## RhTi2Si2 (space group P4/mbm, No. 127)
PET-OMat-S (machine-learned potential) results
stiffness matrix element C44: 113.4 GPa
Poisson's ratio from the Hill-averaged bulk and shear moduli: 0.243
polycrystalline longitudinal elastic wave velocity v_l: 7.294 km/s
v_t (polycrystal): 4.248 km/s
Debye temperature (elastic): 572.6 K

## Al3PtY2 (space group R-3m, No. 166)
MACE-MPA-0 (machine-learned potential) results
stiffness matrix element C44: 60.45 GPa
Poisson's ratio from the Hill-averaged bulk and shear moduli: 0.241
polycrystalline longitudinal elastic wave velocity v_l: 5.149 km/s
v_t (polycrystal): 3.006 km/s
Debye temperature (elastic): 368.7 K

## Hg2PtCu3 (space group P-3m1)
PET-OMat-S (machine-learned potential) results
stiffness matrix element C44: 19.08 GPa
Poisson's ratio from the Hill-averaged bulk and shear moduli: 0.433
polycrystalline longitudinal elastic wave velocity v_l: 3.232 km/s
v_t (polycrystal): 1.113 km/s
Debye temperature (elastic): 150.9 K

## NiZrF6 (space group R-3)
DFT (PBEsol) results
stiffness matrix element C44: 16.81 GPa
maximum spin magnetic moment on a single atom: 1.710 μB
Poisson's ratio from the Hill-averaged bulk and shear moduli: -0.153
polycrystalline longitudinal elastic wave velocity v_l: 3.003 km/s
v_t (polycrystal): 2.260 km/s
Debye temperature (elastic): 290.0 K

## WC-type molybdenum mononitride (space group P-6m2, No. 187)
PET-OMAD-S (machine-learned potential) results
stiffness matrix element C44: 97.27 GPa
Poisson's ratio from the Hill-averaged bulk and shear moduli: 0.336
polycrystalline longitudinal elastic wave velocity v_l: 7.265 km/s
v_t (polycrystal): 3.613 km/s
Debye temperature (elastic): 562.3 K

## RuTa3 (space group Fm-3m, No. 225)
DFT (PBEsol) results
stiffness matrix element C44: 82.87 GPa
Poisson's ratio from the Hill-averaged bulk and shear moduli: 0.330
polycrystalline longitudinal elastic wave velocity v_l: 4.755 km/s
v_t (polycrystal): 2.393 km/s
Debye temperature (elastic): 314.8 K

## AgAuZrMg (space group F-43m, No. 216)
DFT (PBEsol) results
stiffness matrix element C44: 60.43 GPa
Poisson's ratio from the Hill-averaged bulk and shear moduli: 0.352
polycrystalline longitudinal elastic wave velocity v_l: 4.218 km/s
v_t (polycrystal): 2.018 km/s
Debye temperature (elastic): 256.2 K

## AlZn2Au4 (space group I4/mmm, No. 139)
MACE-MPA-0 (machine-learned potential) results
stiffness matrix element C44: 43.64 GPa
Poisson's ratio from the Hill-averaged bulk and shear moduli: 0.440

## Ga7P4Sb3 (space group R3m, No. 160)
PET-OMat-S (machine-learned potential) results
stiffness matrix element C44: 29.48 GPa
Poisson's ratio from the Hill-averaged bulk and shear moduli: 0.261
hardness (Vickers, empirical estimate): 4.874 GPa
polycrystalline longitudinal elastic wave velocity v_l: 4.610 km/s
v_t (polycrystal): 2.621 km/s
Debye temperature (elastic): 298.0 K

## strontium aluminate (SrAl2O4) (space group Fd-3m, No. 227)
DFT (PBEsol) results
stiffness matrix element C44: 64.91 GPa
Poisson's ratio from the Hill-averaged bulk and shear moduli: 0.400

## YScZn2Ga2 (space group P-3m1)
PET-OMAD-S (machine-learned potential) results
stiffness matrix element C44: 61.34 GPa
Poisson's ratio from the Hill-averaged bulk and shear moduli: 0.204
polycrystalline longitudinal elastic wave velocity v_l: 5.102 km/s
v_t (polycrystal): 3.111 km/s
Debye temperature (elastic): 389.3 K

## Mo2WTa3 (space group P4/mmm, No. 123)
PET-OMat-S (machine-learned potential) results
stiffness matrix element C44: 48.46 GPa
Poisson's ratio from the Hill-averaged bulk and shear moduli: 0.374
polycrystalline longitudinal elastic wave velocity v_l: 4.537 km/s
v_t (polycrystal): 2.033 km/s
Debye temperature (elastic): 265.9 K